Calculated properties

crystal; space group; case; theory; result
Ba2LaTaO6; R-3; -; GGA-PBEsol; "lattice constant a 6.137 Å; lattice constant c 14.70 Å; density 7.175 g/cm³; mean distance to the nearest neighbour 2.179 Å"
Ag2ZnO2; P21/c; under biaxial strain of +1% in the (100) plane; GGA-PBE; "lattice constant a 8.252 Å; lattice constant b 5.825 Å; lattice constant c 6.295 Å; density 6.873 g/cm³; mean distance to the nearest neighbour 2.066 Å; shortest distance from O to its first shell of neighbours 1.963 Å"
TaWS2Se2; P3m1; P = 6 GPa; PBE+D3(BJ); "lattice constant a 3.230 Å; lattice constant c 11.78 Å; density 9.152 g/cm³; mean distance to the nearest neighbour 2.458 Å; shortest distance from Se to its first shell of neighbours 2.526 Å; longest distance from Se to its first shell of neighbours 2.556 Å"
Ni3Zn3Sn2; Pmm2; -2% strain applied along the [001] axis; GGA-PBE; "lattice constant a 4.396 Å; lattice constant b 5.714 Å; lattice constant c 4.801 Å; density 8.394 g/cm³; mean distance to the nearest neighbour 2.569 Å; shortest distance from Ni to its first shell of neighbours 2.491 Å"